## VUC2 (space group #62)
r²SCAN results
volume-specific absorption cross-section σ_abs/V of a small sphere in H₂O (400–700 nm): 11 μm²/μm³
volume-specific absorption cross-section σ_abs/V of a small sphere in H₂O (700–1350 nm): 5.1 μm²/μm³